{"formula": "gas-phase ligand exchange Ti(CH3)Cl3 + Al(N(CH3)2)3 → Ti(N(CH3)2)Cl3 + Al(N(CH3)2)2(CH3)", "xc": "ωB97X-D3(BJ)", "Ti-N distance (new bond, first product) [Å]": 1.81, "MBO of the newly formed Ti–N bond in product 1": 1.24, "q_Ti (Hirshfeld, product 1) [e]": 0.43, "Al-C distance (new bond, second product) [Å]": 1.95, "Al–C Mayer bond order in the second product (new bond)": 1.10, "Al Hirshfeld charge (product 2) [e]": 0.57}
{"formula": "the second intermediate in the aqueous cleavage of the Ti-N bond of TiF3-NH2 (a cluster model of the oxidised surface of a nitride of Ti) by H3PO4", "case": "3 further explicit waters, etchant at 1 mol/L, a path on which the metal first binds the new group; at this point: with the bond whole and a new group other than water on the metal", "xc": "B3LYP-D4/C-PCM", "Ti–N distance to the leaving group [Å]": 2.218}